Task: estimate the r²SCAN+U result for ScV2O6 (Cm).
Answer: ρ_calc 3.35 g/cm^3 and ΔE vs. competing phases 56 meV/atom